DFT results

Formula; Symmetry; Case; Functional; Result
AuLi₂AsO₄; P4̄2m, tetragonal; -; DFT (r2SCAN); theoretical band gap 0.6 eV
Ba₂AlNbO₆; P4/mmm, tetragonal; -; PET-OMat-S (machine-learned potential); elastic constant C44 116.0 GPa
Sc₅InN₆; Cmmm, orthorhombic; -2% biaxial strain in the (001) plane; DFT-PBEsol; "lattice constant a 4.407 Å; lattice constant b 13.24 Å; lattice constant c 4.553 Å; density 5.295 g/cm³; mean distance to the nearest neighbour 2.177 Å; shortest distance from Sc to its first shell of neighbours 2.134 Å"
NaLi₆BiO₆; R3̄m, rhombohedral; -; DFT-PBEsol; hole mass (harmonic mean over directions) 1.655 m_e
MnCuCd₂; P4/mmm, tetragonal; -; DFT (LDA); net moment 1.0 μB per atom
PbSnPSb; R3m, rhombohedral; -; PBE+D3(BJ); theoretical smallest direct gap 0.683 eV
AuCuO4Br2; -; sheet; hybrid DFT (HSE06); ionization potential 7.4 eV
TlMnHfF7; Cmcm; -; PBE+U; largest spin moment on one atom 4.700 μB